Simulation summary

tetragonal BaAuZnSn2 [I-4m2] by r2SCAN meta-GGA => EFG V_zz (Au) -9.43 ×10²¹ V/m², Au quadrupolar asymmetry parameter η_Q 0.00
Rh6Ir2Zn [C2/m] by r2SCAN meta-GGA => EFG V_zz (Ir) -5.21 ×10²¹ V/m², Ir quadrupolar asymmetry parameter η_Q 0.42, size of the Ir NMR quadrupolar coupling C_Q 103 MHz, highest NQR transition frequency for Ir 52.9 MHz
tetragonal Y3Zn2In [P4/mmm] by r2SCAN meta-GGA => EFG V_zz (Zn) 0.44 ×10²¹ V/m², EFG V_zz (In) -9.36 ×10²¹ V/m²
tetragonal YPdPt4Al2 [I4/mmm] by r2SCAN meta-GGA => EFG V_zz (Pt) 8.23 ×10²¹ V/m², Pt quadrupolar asymmetry parameter η_Q 0.82
tetragonal SrMg2Au2 [I4/mmm] by r2SCAN meta-GGA => EFG V_zz (Au) -17.0 ×10²¹ V/m²
Sc2PtIn [P4/mmm] by r2SCAN meta-GGA => EFG V_zz (Pt) 3.64 ×10²¹ V/m², Pt quadrupolar asymmetry parameter η_Q 0.00
NiPt [P-6m2] by r2SCAN meta-GGA => EFG V_zz (Pt) 6.44 ×10²¹ V/m², Pt quadrupolar asymmetry parameter η_Q 0.00
monoclinic SrPb2IrO6 [P21/c] by r2SCAN meta-GGA => EFG V_zz (Ir) -8.09 ×10²¹ V/m², Ir quadrupolar asymmetry parameter η_Q 0.26, size of the Ir NMR quadrupolar coupling C_Q 160 MHz, highest NQR transition frequency for Ir 80.7 MHz
monoclinic PtAuSb [C2/m] by r2SCAN meta-GGA => EFG V_zz (Pt) -3.13 ×10²¹ V/m², Pt quadrupolar asymmetry parameter η_Q 0.30, EFG V_zz (Au) -15.0 ×10²¹ V/m², Au quadrupolar asymmetry parameter η_Q 0.26, size of the Au NMR quadrupolar coupling C_Q 198 MHz, highest NQR transition frequency for Au 100 MHz
tetragonal Pd3Au [I4/mmm] by r2SCAN meta-GGA => EFG V_zz (Au) 1.30 ×10²¹ V/m², Au quadrupolar asymmetry parameter η_Q 0.00, size of the Au NMR quadrupolar coupling C_Q 17.1 MHz, highest NQR transition frequency for Au 8.57 MHz
monoclinic CuAuSe2S2 [P21/m] by r2SCAN meta-GGA => EFG V_zz (Au) 25.0 ×10²¹ V/m², Au quadrupolar asymmetry parameter η_Q 0.24
orthorhombic Y6AlSe4 [Cmcm] by r²SCAN+rVV10 => EFG V_zz (Al) 1.39 ×10²¹ V/m², Al quadrupolar asymmetry parameter η_Q 0.36, size of the Al NMR quadrupolar coupling C_Q 4.94 MHz, highest NQR transition frequency for Al 1.45 MHz
LaPt3AuB [P6/mmm] by r2SCAN meta-GGA => EFG V_zz (B) -0.18 ×10²¹ V/m², size of the B NMR quadrupolar coupling C_Q 0.173 MHz, highest NQR transition frequency for B 0.087 MHz
ScHfAu2Ga2 [P-6m2] by r2SCAN meta-GGA => EFG V_zz (Au) 19.4 ×10²¹ V/m², Au quadrupolar asymmetry parameter η_Q 0.00, size of the Au NMR quadrupolar coupling C_Q 256 MHz, highest NQR transition frequency for Au 128 MHz
monoclinic Ba6PdIn [C2/m] by r²SCAN+rVV10 => EFG V_zz (Pd) -1.47 ×10²¹ V/m², Pd quadrupolar asymmetry parameter η_Q 0.73, size of the Pd NMR quadrupolar coupling C_Q 23.5 MHz, highest NQR transition frequency for Pd 6.50 MHz, EFG V_zz (In) -6.92 ×10²¹ V/m², In quadrupolar asymmetry parameter η_Q 0.14
tetragonal NiPt5Sb [P4/mmm] by r2SCAN meta-GGA => EFG V_zz (Ni) -3.68 ×10²¹ V/m², Ni quadrupolar asymmetry parameter η_Q 0.47, size of the Ni NMR quadrupolar coupling C_Q 14.4 MHz, highest NQR transition frequency for Ni 7.47 MHz